First-principles data

Compound	System	Theory	Remark	Result
the reaction ZrCl4(g) + 2 Si2H6(g) → ZrSi2(s) + 2 SiCl2(g) + 6 H2(g)	-	r2SCAN+rVV10//rev-vdW-DF2	this method missed its lab check, putting depositions too far uphill	reaction energy from total electronic energies 3.32 eV; reaction Gibbs energy at 200 °C with all gaseous species at partial pressures of 1 bar 0.38 eV; reaction Gibbs energy at 300 °C with all gaseous species at partial pressures of 1 bar -0.17 eV; reaction Gibbs energy at 400 °C with all gaseous species at partial pressures of 1 bar -0.72 eV
amorphous indium gallium oxide with an atomic In:Ga ratio of 3:1	O atom (bonded to 4 In; 3.80 Å from the defect) at an O vacancy (charge 0; the missing O was bonded to 4 In; nearest metals In at 1.7 Å, In at 2.2 Å, In at 2.4 Å, In at 2.8 Å and In at 3.3 Å)	r²SCAN	not checked against measurements; a learned potential made the glass; it may ionize in a larger cell; with the core hole its sign may differ	ΔEB(O 1s, initial state) with respect to the pristine-film O average 0.14 eV; ΔEB(O 1s, initial state) with respect to the same site in the defect-free cell 0.09 eV
hydrogen-free silicon oxycarbide glass with 9 atomic percent carbon (simulated as Si42C10O64)	reaction Si-C + H2S → Si-SH + H-C of one molecule with one Si-C bond, at one 1.97 Å bond picked for a low product, with the attacked Si bonded to 3 O and 1 C, and the leaving C to 4 Si at angles of 100°, 110° and 111° to the bond, at the transition state	r2SCAN+rVV10	the glass is a bond-switching model; the highest of 2 saddles	partial charge of the attacked silicon from Bader analysis 3.02 e; leaving C Bader charge -2.64 e; Bader charge of the molecule-derived S -0.52 e; Bader charge on the transferred H atom 0.53 e
clean (110) surface of niobium	Mo atom (in Cl4Mo; bonded to 4 Cl, and to 4 Nb of the surface) of the adsorbed product of the step MoCl5 → MoCl4* + Cl*, θ = 0.81 nm⁻²	r2SCAN on r2SCAN+rVV10 geometries	the product may have lower forms	Bader atomic charge q(Mo) in the electronic ground state 0.44 e; net Bader charge of the core-ionized molybdenum atom, core-hole charge included 0.18 e; adsorbate Bader electron gain in the core-hole state (overstates charge transfer) 1.15